DFT results

r2SCAN gives Pd3La7(0001) in P6_3mc (terminated by 3 La, with 3 La and 3 Pd beneath and, on the other side, La-terminated, with 3 Pd beneath) a mean surface energy of 0.89 J/m² and a mean tensile surface stress averaged over directions of 0.6 N/m. r2SCAN predicts that CuNi3Ca2Si2(0001) in P3m1 (Ca-terminated, with Ni beneath and, on the other side, Cu-terminated, with Si beneath) has a mean surface energy of 1.05 J/m² and a mean tensile surface stress averaged over directions of 0.5 N/m. r2SCAN+rVV10 predicts that Ca4GeSe5(110) in I4 (GeSe-terminated, with CaSe beneath and, on the other side, CaSe-terminated, with CaSe, CaSe and CaSe beneath) has a mean surface energy of 0.65 J/m², a filled surface states above valence top of 0.32 eV and a mean tensile surface stress averaged over directions of 0.3 N/m. r2SCAN+rVV10 predicts that the (001) surface of Cd3Te2Se in Cc (ending in 2 Cd over Te2Se and, on the other side, ending in Cd over Te2Se) has a mean surface energy of 0.61 J/m² and a mean tensile surface stress averaged over directions of 0.5 N/m. r2SCAN gives Ni4LaSi(110) in Cmmm (Ni-terminated, with NiSi beneath and, on the other side, LaNi-terminated, with Ni beneath) a mean surface energy of 1.65 J/m² and a mean tensile surface stress averaged over directions of 2.2 N/m. r2SCAN gives the (100) surface of Mg2Te3O8 in C2/c (ending in O over Te) a mean surface energy of 0.52 J/m² and a mean tensile surface stress averaged over directions of 0.2 N/m. r2SCAN gives Ga3Hf2(111) in Fdd2 (Ga-terminated, with Ga and Hf beneath and, on the other side, HfGa-terminated, with Hf beneath) a mean surface energy of 1.80 J/m² and a mean tensile surface stress averaged over directions of 1.9 N/m. r2SCAN predicts that the (100) surface of SrB4S7 in Pmn21 (ending in SrS over BS2 and, on the other side, ending in BS2 over S) has a mean surface energy of 0.56 J/m², a filled surface states above valence top of 0.24 eV, an empty surface states below conduction bottom of 1.39 eV and a mean tensile surface stress averaged over directions of 0.5 N/m. r2SCAN gives the (10-11) surface of LiNbO2 in P63/mmc (ending in Li over Nb and, on the other side, ending in Nb over O) a mean surface energy of 2.02 J/m² and a mean tensile surface stress averaged over directions of 1.8 N/m. r2SCAN gives La2LiSbO6(011) in P2_1/c (terminated by a half-occupied layer of Li, with O beneath) a mean surface energy of 0.94 J/m², a filled surface states above valence top of 0.15 eV, an empty surface states below conduction bottom of 0.36 eV and a mean tensile surface stress averaged over directions of -0.7 N/m. r2SCAN predicts that ordered YGe0.25Si0.75(010) in Pmm2 (Y2GeSi-terminated, with Y2Si2 beneath and, on the other side, Y2Si2-terminated, with Y2GeSi beneath) has a mean surface energy of 1.67 J/m² and a mean tensile surface stress averaged over directions of 1.1 N/m. r2SCAN+rVV10 predicts that ordered AuIn0.5Al0.5Te2(102) in I-4 (Te-terminated, with Au2InAlTe3 beneath and, on the other side, Au2InAlTe3-terminated, with Te beneath) has a mean surface energy of 0.34 J/m² and a mean tensile surface stress averaged over directions of 0.4 N/m. r2SCAN gives V2InO5(001) in Cmcm (InO-terminated, with O beneath and, on the other side, O-terminated, with VO beneath) a mean surface energy of 0.92 J/m² and a mean tensile surface stress averaged over directions of 2.9 N/m. r2SCAN gives chalcopyrite MgGeAs2(101) (terminated by a half-occupied layer of As, with Mg beneath) a mean surface energy of 0.78 J/m², an empty surface states below conduction bottom of 0.48 eV and a mean tensile surface stress averaged over directions of 2.2 N/m. r2SCAN gives the (210) surface of Mg6HfS8 in Fm-3m (ending in Mg2HfS4 over Mg4S4 and, on the other side, ending in Mg4S4 over Mg2HfS4) a mean surface energy of 0.77 J/m², a filled surface states above valence top of 0.58 eV and a mean tensile surface stress averaged over directions of 0.4 N/m. r2SCAN predicts that Pt2Y3Si2(021) in Cmcm (Pt-terminated, with Y beneath and, on the other side, Y-terminated, with YSi beneath) has a mean surface energy of 1.42 J/m² and a mean tensile surface stress averaged over directions of 1.1 N/m.